Calculated properties

Formula & Case & Functional & Remark & ΔE_removal at the most favorable site found, with any ligands drawn from the surface [eV] \\
\hline
O/Ir(100) with 20.4 O atoms nm⁻² adsorbed on the originally clean surface & removal of one surface atom as IrO3(g), surface area of 1.18 nm² per cell & r2SCAN+rVV10 & not checked against measurements; a rebuilt layer, which a real surface needn't reach; an upper bound; r2SCAN+rVV10's magnetism here may be an artefact; this coverage is unstable against its neighbours, or a lower structure was missed & 5.45 \\